We ran r2SCAN on SiGe$_{2}$N$_{4}$ (space group No. 122) and found that its mixing enthalpy with respect to I$\bar{4}$3d Ge$_{3}$N$_{4}$ and I$\bar{4}$3d Si$_{3}$N$_{4}$ is -4.248 meV per atom.